Simulation summary

- calcium tin oxide [Pnma], single Ca ↔ Sn site swap, charge: 0: DFT-r2SCAN defect formation energy E$_{form}$ of a closely spaced antisite pair 2.33 eV
- ordered SiSe$_{1.5}$S$_{0.5}$ [Cm], hydrogen interstitial, in the growth environment that most promotes this defect: r2SCAN+rVV10 with HSE06 band edges formation energy (E$_{F}$ = E$_{g}$/2) 1.91 eV